First-principles data

an optimally tuned hybrid (PBE-based, with a spin-orbit correction) run on MgAl₂Te₄ (#82) finished: calculated direct–fundamental bandgap difference (optimally tuned hybrid functional) = 0.03 eV